First-principles data

| Formula | Symmetry | Case | Functional | Remark | Formation energy [eV] |
|---|---|---|---|---|---|
| Ti2Al5 | R-3m | neutral Al-on-Ti antisite, 28-atom cell, Ti-rich | MACE-MPA-0 (machine-learned potential) | - | -0.55 |
| Sn2CGe | R3m | neutral Sn-on-Ge antisite, 28-atom cell, from the pure elements | PBE+D3(BJ) | doubtful: it includes the strain energy of another functional's geometry | 0.78 |
| Pb3SSeTe | P3m1 | neutral Pb vacancy (next to 3 S and 3 Se), 24-atom cell, from the pure elements | GGA-PBEsol | doubtful: it includes the strain energy of another functional's geometry | 2.24 |
| YHfFe4 | F-43m | neutral Fe vacancy, 24-atom cell, from the pure elements | GGA-PBEsol | - | 2.85 |
| Nb2W2CN3 | Pm, no. 6 | neutral interstitial hydrogen atom, 24-atom cell, from the pure elements | r²SCAN | - | 1.39 |
| In3AlAs4 | R3m | neutral Al-on-As antisite (site 4 of 4), 32-atom cell, from the pure elements | LAK | doubtful: it includes the strain energy of another functional's geometry | 2.71 |
| LaBiI6 | - | neutral vacant bismuth site in a sheet, 32-atom cell, from the pure elements | GGA-PBE | - | 4.22 |
| HfGeO4 | Cmmm, no. 65 | neutral vacant hafnium site, 48-atom cell, from the pure elements | SevenNet-l3i5 (machine-learned potential) | - | 15.18 |
| ordered In0.5Ga0.5N | R3m, no. 160 | neutral native indium interstitial, 28-atom cell, from the pure elements | LDA | doubtful: it includes the strain energy of another functional's geometry | 5.10 |
| K2SbNbO6 | Pmm2, no. 25 | neutral vacant potassium site, 40-atom cell, from the pure elements | r²SCAN | - | 5.02 |
| Hf2Ti4C3N3 | Cm, no. 8 | neutral vacant hafnium site (next to 2 C and 4 N), 36-atom cell, from the pure elements | r²SCAN | - | 4.99 |
| RuCo3Si4 | R3, no. 146 | neutral cobalt antisite on the ruthenium site, 32-atom cell, from the pure elements | GGA-PBEsol | - | -0.21 |
| ordered Ge1.5Si1.5N4 | P-6, no. 174 | neutral vacant germanium site, 28-atom cell, from the pure elements | GGA-PBEsol | - | 9.52 |
| GaAlO3 | R3, no. 146 | neutral vacant gallium site (6-fold site), 40-atom cell, from the pure elements | r²SCAN | doubtful: it includes the strain energy of another functional's geometry | 10.26 |
| K2NaCl3 | P-3m1, no. 164 | neutral vacant potassium site, 24-atom cell, from the pure elements | GGA-PBE | - | 5.10 |
| ZnHgSeTe | R3m, no. 160 | neutral vacant mercury site, 28-atom cell, from the pure elements | PET-OMAD-S+D3(BJ) (machine-learned potential) | - | 0.38 |
| Sc2ZrAs2Se2 | Pmmm, no. 47 | neutral native selenium interstitial, 28-atom cell, from the pure elements | GGA-PBEsol | - | -0.10 |
| A15 Mo3Al | - | neutral vacant molybdenum site, 32-atom cell, Al-rich | PET-OMat-S (machine-learned potential) | - | 2.81 |
| Ge3N4 | P31c | neutral N vacancy (site 2 of 4), 28-atom cell, Ge-rich | r²SCAN | - | 2.93 |
| thiospinel ZnCo2S4 | - | neutral native cobalt interstitial, 28-atom cell, from the pure elements | GGA-PBEsol | - | 1.39 |
| MoSSe | P-6m2, no. 187 | neutral vacant selenium site, 24-atom cell, from the pure elements | optB86b-vdW | doubtful: it includes the strain energy of another functional's geometry | 2.76 |
| GeSi6C6Sn | Cm | neutral Si vacancy (site 3 of 6), 42-atom cell, from the pure elements | PET-MAD-S 1.6 (machine-learned potential) | - | 7.20 |
| SnSiS2Se2 | Pm | neutral S vacancy (next to 1 Si and 2 Sn), 24-atom cell, from the pure elements | PBE+D3 | - | 1.42 |
| graphite (C) | P63/mmc, no. 194 | neutral interstitial oxygen atom, 36-atom cell, from the pure elements | rev-vdW-DF2 | - | 2.27 |